DFT results

Formula  Symmetry  Case  Method  Remark  Result
β-Ga2O3  No. 12  Te replacing O, charge +1, spin 1/2, on the O site with 3 Ga at a mean 1.91 Å, about Cs symmetry, nucleus: Ga with 4 O at 1.82 to 1.89 Å, 3.12 Å from the atom with the most spin, mean of 2 alike  r2SCAN on HSE06 geometries  this charge is never the stable one; the isotropic part lacks core polarization; in a test radical the isotropic part was over 25% off the all-electron value  A_iso(⁶⁹Ga) -30.8 MHz; anisotropic part (A∥ − a_iso)/2 of the ⁶⁹Ga hyperfine interaction 0.89 MHz
acidic Si–O hydrolysis (cluster: SiF3-OSiH3, model for: SiO2, etchant: aq. H3O⁺)  -  6 extra explicit H2O, [etchant] = 1 M, associative pathway  PBE0-D3(BJ)/SMD//B3LYP-D4  this method missed its lab check; the change with temperature is unreliable; rough, as its top isn't a saddle; probably too high, as the hydronium must stay beside the bond  log10 k (Eyring, per bond, k in s⁻¹, 80 °C, 1 M etchant) 5.3; log10 k (Eyring, per bond, k in s⁻¹, 160 °C, 1 M etchant) 4.9
TiN  Fm-3m  interstitial Re  optB86b-vdW on r2SCAN geometries  not checked against measurements  dissolution energy of Re, referenced to bulk Re 10.85 eV
Co diffusion in bulk hcp Ru  -  -  RPBE  the same calculation in r2SCAN missed its lab check  diffusion activation energy Q, including any defect formation 4.58 eV